{"compound": "HfSrO3 deposited on GaN", "method": "r2SCAN", "remark": "a learned potential made the glass", "mass density of the insulator [g cm⁻³]": 6.504, "ε_inf (insulator)": 3.462}
{"compound": "Pm-3m BaMoO3(110) on I-42d CuBSe2(101)", "method": "r²SCAN+rVV10 with HSE06 band edges", "remark": "this method failed a lab check: a barrier's change between two metals on one substrate", "electron injection barrier [eV]": 1.47, "hole injection barrier [eV]": 0.88}
{"compound": "Pnma LaBO3(011) on I41/amd ZrSiO4(110)", "method": "r²SCAN+rVV10 with HSE06 band edges", "VBO (LaBO3 relative to ZrSiO4) [eV]": 1.36, "CBO (LaBO3 relative to ZrSiO4) [eV]": 1.61}
{"compound": "P63/mmc BN(0001) on Cmcm BaPdS2(010)", "method": "r²SCAN+rVV10 with HSE06 band edges", "VBO (BN relative to BaPdS2) [eV]": -2.65, "CBO (BN relative to BaPdS2) [eV]": 1.67}
{"compound": "GaN (0001)/VPt3 interface", "method": "r²SCAN with HSE06 band edges", "remark": "this method failed its lab check", "electron injection barrier [eV]": 1.37, "hole injection barrier [eV]": 1.78}
{"compound": "Nb3Zn on amorphous HfO2", "method": "r²SCAN with HSE06 band edges", "remark": "a learned potential made the glass; doubtful", "hole injection barrier [eV]": 4.091}
{"compound": "P63mc Ru7B3(0001) on P-3m1 Ge2Sb2Te5(0001)", "method": "r²SCAN+rVV10", "closest atomic contact across the interface [Å]": 2.62, "interface dipole barrier [eV]": 0.24}
{"compound": "junction between GaAs and GaAsP (P fraction 0.3125) on GaAs(110)", "method": "HSE06 + SOC", "CBO (GaAs0.6875P0.3125 relative to GaAs) [eV]": 0.099, "VBO (GaAs relative to GaAs0.6875P0.3125) [eV]": 0.101, "calculated energy gap of GaAs [eV]": 1.304, "calculated energy gap of GaAs0.6875P0.3125 [eV]": 1.505}
{"compound": "YF3 (001) covered by Y (0001)", "method": "r²SCAN+rVV10", "interfacial spacing d [Å]": 1.98}
{"compound": "I-42d CuGaSe2(110) on Fd-3m Ge(110)", "method": "r²SCAN+rVV10 with dielectric-dependent hybrid r²SCAN band edges", "VBO (CuGaSe2 relative to Ge) [eV]": -0.76, "measured": "the interface of Ge with CuGaSe2: valence band offset = 0.62 eV (in size, amorphous Ge on fractured CuGaSe2, staggered gaps, photoemission)"}
{"compound": "La0.7Nb0.3O1.8 deposited on GaN", "method": "r²SCAN with hybrid band edges", "remark": "a learned potential made the glass; this method failed a lab check: barrier for electrons", "conduction-edge offset (La0.7Nb0.3O1.8 relative to GaN) [eV]": 1.597}
{"compound": "F-43m ZnS (110) on I-42d CuAlS2 (110), fit 3", "method": "HSE06", "remark": "this method missed its lab check", "VBO (ZnS relative to CuAlS2) [eV]": -0.83, "CBO (ZnS relative to CuAlS2) [eV]": -0.55}
{"compound": "W(110) on PdSi(111) (MnP structure)", "method": "r²SCAN+rVV10", "remark": "this method failed its lab check", "ideal work of separation (W_sep) [J m⁻²]": 4.26, "work of adhesion (capped at twice the metal surface energy) [J m⁻²]": 4.26, "angle of contact [deg]": 85}
{"compound": "I41/a SrMoO4 (001) on Fm-3m NaCl (100)", "method": "r²SCAN+rVV10 with HSE06 band edges", "VBO (SrMoO4 relative to NaCl) [eV]": 0.02, "CBO (SrMoO4 relative to NaCl) [eV]": -1.49}
{"compound": "P3121 BaZnO2 (01-12) on P4mm BaTiO3 (110)", "method": "r²SCAN+rVV10 with HSE06 band edges", "VBO (BaZnO2 relative to BaTiO3) [eV]": 0.20, "CBO (BaZnO2 relative to BaTiO3) [eV]": 0.89}
{"compound": "Pnma Nb2C (011)/I-42d CdGeAs2 (100) interface", "method": "r²SCAN+rVV10 with HSE06 band edges", "remark": "this method failed a lab check: a barrier's change between two metals on one substrate", "electron injection barrier [eV]": 0.13, "hole injection barrier [eV]": 0.33}